Computed values

Crystal; Space group; Method; Density [g/cm³]; Energy above competing phases [meV/atom]; Cohesive energy [eV/atom]; States at Fermi level [per eV per atom]
CeRhSb; Pnma; r2SCAN+rVV10; 9.09; -40; 5.40; 1.03
Ru₅ZnGe₄; P4/mmm; r²SCAN; 10.55; 42; 5.05; 0.33